Computed values

TiNbP2 in Imm2
functional: GGA-PBE
calculated bandgap energy: 0.00 eV